First-principles data

B3LYP-D4/C-PCM with no outer waters predicts that aqueous [ZrF2(H2O)6]²⁺ (dodecahedral, singlet) has a bond distance R(Zr–F) of 1.966 Å, a shortest Zr–O(water) distance of 2.266 Å and a longest Zr–water bond distance of 2.339 Å.